The (100) face of CuLa₃ (Imm2, No. 44) (thickness t = 9.0 Å) was studied in DFT (r2SCAN), where its specific surface energy equals 0.9 J/m^2.

Within HSEsol, the (11-20) face of Pd₂Co₃Fe (P3m1, No. 156) (thickness t = 7.8 Å) (remark: doubtful: it includes the strain energy of another functional's geometry) is found to have a specific surface energy of 1.8 J/m^2.

Within hybrid DFT (HSE06), the (010) face of SnAu₂Ba₂ (Immm, No. 71) (thickness t = 6.4 Å) (remark: doubtful: it includes the strain energy of another functional's geometry) is found to have a specific surface energy of 0.3 J/m^2.

Within r²SCAN+rVV10, the (110) face of L21 InCu₂Mn (thickness t = 6.5 Å) is found to have a specific surface energy of 1.5 J/m^2.

Within DFT (r2SCAN), the (100) face of Sn₆Ni₄Y (I-42m, No. 121) (thickness t = 10.1 Å) is found to have a specific surface energy of 0.9 J/m^2.

The (110) face of ZnPt₃V₂ (P4/mmm, No. 123) (thickness t = 5.8 Å) was studied in BLYP (remark: doubtful: it includes the strain energy of another functional's geometry), where its specific surface energy equals 1.7 J/m^2.

Within hybrid DFT (HSE06), the (110) surface of Ba3Zn4Ge2 (C2/m) (12.4 Å film) (remark: doubtful: it includes the strain energy of another functional's geometry) is found to have a specific surface energy of 0.7 J/m^2.

The (11-20) face of copper hydride (CuH) (P6₃mc, No. 186) (thickness t = 5.7 Å) was studied in rSCAN (remark: doubtful: it includes the strain energy of another functional's geometry), where its specific surface energy equals 0.5 J/m^2.

The (11-20) face of ordered MnAs₀.₅Sb₀.₅ (P-6m2, No. 187) (thickness t = 3.7 Å) was studied in DFT (PBEsol), where its specific surface energy equals 0.8 J/m^2.

Within r²SCAN+SOC, the (100) face of SnPd₂BaSb (P4/nmm, No. 129) (thickness t = 7.0 Å) (remark: doubtful: it includes the strain energy of another functional's geometry) is found to have a specific surface energy of 0.8 J/m^2.

Within DFT (r2SCAN), the (001) face of ZrScGe (P4/nmm, No. 129) (thickness t = 15.0 Å) is found to have a specific surface energy of 1.0 J/m^2.

The (110) face of IrMg₂Ca (Cmcm, No. 63) (thickness t = 11.7 Å) was studied in DFT (r2SCAN), where its specific surface energy equals 1.1 J/m^2.